{"compound": "amorphous InGaZnO4 cooled from the melt at 3 K/ps", "system": "O atom (neighbours Zn at 1.94 Å (which has 4 O), In at 2.07 Å (6 O), In at 2.10 Å (6 O)), undefected host, quenched structure no. 3, broadening width 1 eV, energies corrected to reproduce the experimental peak in ZnO", "method": "r²SCAN with half a core hole", "remark": "such values missed their lab check; a learned potential made the glass", "O K-edge XANES peak energy (peak 5 of 5) [eV]": 547.3}
{"compound": "amorphous InGaZnO_x (In/Ga/Zn molar ratio 1/3/6)", "system": "O atom (neighbours Zn at 1.91 Å (which has 3 O), Ga at 1.93 Å (4 O), Zn at 1.99 Å (4 O), Zn at 2.17 Å (4 O); 2.67 Å from the defect) at an O vacancy (charge 0; the missing O was bonded to 1 Ga and 3 Zn; nearest metals Zn at 1.5 Å, Ga at 1.5 Å, Zn at 2.0 Å, Zn at 2.3 Å and Zn at 3.4 Å), broadened by 1 eV, energy scale aligned to the experimental peak of ZnO", "method": "r²SCAN with half a core hole", "remark": "such values missed their lab check; a learned potential made the glass", "O K-edge XANES peak energy (peak 5 of 5) [eV]": 541.1}
{"compound": "amorphous InGaZnO_x (In/Ga/Zn molar ratio 2/2/1)", "system": "O atom (of a hydroxyl; neighbours Ga at 1.96 Å (which has 5 O), In at 2.37 Å (5 O), In at 2.40 Å (6 O); H at 0.976 Å; 0.98 Å from the defect) at interstitial H (charge +1; as a hydroxyl; nearest metals Ga at 2.4 Å, In at 2.6 Å, In at 2.7 Å, In at 3.0 Å and Ga at 3.3 Å), broadened by 1 eV, energy scale aligned to the experimental peak of ZnO", "method": "r²SCAN with half a core hole", "remark": "such values missed their lab check; a learned potential made the glass; includes a lasting rearrangement of the glass", "O K-edge XANES peak energy (peak 5 of 5) [eV]": 545.9}
{"compound": "amorphous InGaZnO_x (In/Ga/Zn molar ratio 1/1/4)", "system": "O atom (of a hydroxyl; neighbours Ga at 1.94 Å (which has 5 O), Zn at 2.03 Å (4 O); H at 0.968 Å; 0.97 Å from the defect) at interstitial H (charge +1; as a hydroxyl; nearest metals Ga at 2.5 Å, Zn at 2.5 Å, Zn at 2.6 Å, Zn at 2.7 Å and In at 2.8 Å), broadened by 1 eV, energy scale aligned to the experimental peak of ZnO", "method": "LAK with a full core hole on r²SCAN geometries", "remark": "such values missed their lab check; a learned potential made the glass", "O K-edge XANES peak energy (peak 5 of 5) [eV]": 544.3}
{"compound": "a-InGaO (In:Ga = 1:1)", "system": "O atom (neighbours Ga at 1.90 Å (which has 5 O), Ga at 2.01 Å (5 O), Ga at 2.07 Å (5 O), In at 2.26 Å (6 O)), undefected host, quenched structure no. 1, broadening width 1 eV, energies corrected to reproduce the experimental peak in ZnO", "method": "r²SCAN with a full core hole", "remark": "such values missed their lab check; a learned potential made the glass", "O K-edge XANES peak energy (peak 5 of 5) [eV]": 544.3}
{"compound": "amorphous InGaZnO_x (In/Ga/Zn molar ratio 1/2/1)", "system": "O atom (neighbours Ga at 1.84 Å (which has 4 O), Ga at 1.89 Å (4 O), In at 2.17 Å (5 O); 2.66 Å from the defect) at an O vacancy (charge 0; the missing O was bonded to 3 Ga; nearest metals Ga at 1.6 Å, Ga at 1.6 Å, Ga at 2.4 Å, Ga at 3.2 Å and Zn at 3.4 Å), broadened by 1 eV, energy scale aligned to the experimental peak of ZnO", "method": "LAK with a full core hole on r²SCAN geometries", "remark": "such values missed their lab check; a learned potential made the glass", "O K-edge XANES peak energy (peak 5 of 5) [eV]": 546.0}
{"compound": "amorphous In-Ga-Zn oxide (In:Ga:Zn = 1:3:2)", "system": "O atom (neighbours Ga at 1.84 Å (which has 4 O), Ga at 1.93 Å (5 O), Zn at 2.04 Å (5 O)), defect-free, quenched sample 1, 1 eV broadening, energy scale calibrated to ZnO's measured peak", "method": "r²SCAN with a full core hole", "remark": "such values missed their lab check; a learned potential made the glass", "O K-edge XANES peak energy (peak 5 of 5) [eV]": 543.4}